DFT results

Calculations on COH adsorbed on Si-terminated hexagonal MoSi2(10-11) with rev-vdW-DF2 (remark: this method missed its lab check) yield a formation energy referenced to gas-phase CH4, H2O and H2 of 1.89 eV. With rev-vdW-DF2, we obtain for Ru(dmbd)(CO)2 adsorbed on Al-terminated RuAl(100) (dmbd: 2,3-dimethylbutadiene) a minimum bond length from adsorbed-species ruthenium to surface aluminum of 2.67 Å, a shortest Ru-Ru bond length at the adsorbate/surface interface of 3.10 Å, a minimum bond length from adsorbed-species carbon to surface aluminum of 2.25 Å, a longest C-C bond length in the adsorbate of 1.52 Å, a d_max(Ru-C) within the adsorbate of 2.25 Å and a d(C–O) in the adsorbate of 1.17 Å. With DD-RSH-CAM, we obtain for a substitutional titanium impurity at the zinc site (TiZn) in zinc telluride (remark: this method missed its lab check) a highest stable charge state of 1 e and a lower limit of the stable charge states of 0.00 e. Calculations on the reaction WOCl4(g) → W(s) + 2 Cl2(g) + 1/2 O2(g) with RPBE//rev-vdW-DF2 (remark: this method missed its lab check, putting depositions too far uphill) yield an electronic energy of reaction of 7.20 eV, a Gibbs free energy change at 200 °C for gaseous reactants and products each at 1 bar of 6.21 eV, a Gibbs free energy change at 300 °C for gaseous reactants and products each at 1 bar of 6.02 eV and a Gibbs free energy change at 400 °C for gaseous reactants and products each at 1 bar of 5.83 eV. With harmonic transition-state theory on optB88-vdW//rev-vdW-DF2, we obtain for the reaction cyclo[C(CH2CH3)(SiH)CHCHCHCH]* → cyclo[C(CH2CH3)(Si)CHCHCHCH]* + H* on Si-terminated IrSi(011) (axes b < a < c) (remark: the same calculation in rev-vdW-DF2 missed its lab check on barriers) a log10 k_fwd (s⁻¹) at 200 °C of 11.1, a log10 k_fwd (s⁻¹) at 300 °C of 11.5, a log10 k_fwd (s⁻¹) at 400 °C of 11.8 and a lg(k_rev/s⁻¹) at 300 °C, site-normalised, unit coverages of 12.2. Calculations on hexagonal CaPt2 (space group P63/mmc) (r2SCAN structure) with DFT (r2SCAN) yield a resistivity–mean free path product for transport along a, constant-λ approximation of 20.0 ×10⁻¹⁶ Ω m², a resistivity–mean free path product for transport along c, constant-λ approximation of 23.8 ×10⁻¹⁶ Ω m² and a ρ·λ (constant-MFP model, with ρ taken as 3/Tr σ) of 21.1 ×10⁻¹⁶ Ω m². Calculations on thermal ALD of NbSi2 on Si-terminated NbSi2(10-12) using NbBr5, SiCl4 and H2 in sequence (doses: 10 Pa for 2 s then 100 Pa for 10 s then 100 Pa for 10 s, with 5 s purges) with a mean-field microkinetic model on rev-vdW-DF2 (worse than guessing on published processes) (remark: this model missed its lab check; some by-products' volatility is assumed; saturation is unsure, as dense layers rebuild the surface; etching; that may be false, as this functional puts deposition too far uphill; the amount may depend on the film's assumed reach) yield a net areal density of Nb atoms added per cycle at 200 °C of -2.3 atoms/nm², a net areal density of Si atoms added per cycle at 200 °C of -4.6 atoms/nm², a net areal density of Nb atoms added per cycle at 300 °C of -5.0 atoms/nm², a net areal density of Si atoms added per cycle at 300 °C of -10 atoms/nm², a net areal density of Nb atoms added per cycle at 400 °C of -5.0 atoms/nm² and a net areal density of Si atoms added per cycle at 400 °C of -10 atoms/nm². Calculations on a Cl atom (bonded to Mo; Cl-Mo 2.26 Å) of intact adsorbed MoCl5 on Mo(110)-(2×1) with 0.5 ML of O in threefold hollow sites (coverage 0.89 per nm²) with r2SCAN ΔSCF on r2SCAN+rVV10 geometries (remark: its lab check passed, but had no case like this; partly dissociated, with a bond stretched by over 18%; at best metastable, as a reacted form is lower; a charge-transfer final state, so the main line may lie higher) yield a Cl 2p3/2 binding energy (referenced to the Fermi level, calibrated to one measured line) of 197.98 eV. With transition-state theory on r2SCAN+rVV10, we obtain for the reaction [CH3O3S]* + Ru(EtCp)2 → EtCp* + [CH3O3S]Ru(EtCp) (Ru(EtCp)2 = bis(ethylcyclopentadienyl)ruthenium) at a full inhibitor layer of methanesulfonic acid (bound by MeSO3H + NH2* → CH3SO3* + NH3; 3.4 per nm²), less one molecule per cell, on amorphous Si3N4 with 4.3 NH2 and 4.3 NH per nm² (1.16 nm² cell, gas at 10 Pa) (remark: not checked against measurements; from a constrained structure, not a true saddle; its edge-sharing tetrahedra may be unusually reactive; one patch of a glass that a learned potential made; the slab has a lower form; with estimated vibrations) a log₁₀ of the Arrhenius prefactor for the surface reaction starting from the adsorbed state, in s⁻¹, at 250 °C of 12.9 and a log10 of the rate constant from the adsorbed state in s⁻¹ at 250 °C of -38.2. With HSE06 on r2SCAN geometries, we obtain for a Zn atom (bonded to 5 O; to 4 O without the defect; 3.83 Å from the defect) at interstitial H (charge +1; as a hydroxyl; nearest metals Zn at 2.4 Å, Zn at 2.4 Å, In at 2.6 Å, Zn at 2.7 Å and In at 2.9 Å) in a-InGaZnO4 obtained at a quenching rate of 3 K ps⁻¹ (remark: such values missed their lab check; a learned potential made the glass) a ⁶⁷Zn quadrupole coupling constant (C_Q) of -23.3 MHz. With ωB97X-D3(BJ), we obtain for gaseous GeCl(OH)3⁺ (doublet, cation of: chlorotrihydroxygermane) an energy of zero-point vibrations of 1.162 eV, a harmonic wavenumber of the lowest-frequency vibration of 124 1/cm and a highest normal-mode frequency (harmonic) of 3833 1/cm. Calculations on the reaction H* + H* → H2(g) (recombinative desorption) at two neighbouring top atoms (Ga-H and Ga-H) on H-covered GaN(0001), strained by −1.5% in its plane (H on three top atoms in four, 1.02 nm² cell) with r2SCAN+rVV10 (remark: not checked against measurements) yield a reaction energy to the separated products of 2.42 eV, a ΔE(ads. products), pre-desorption reaction energy of 2.18 eV and an energy needed to release the adsorbed product into the gas phase of 0.24 eV.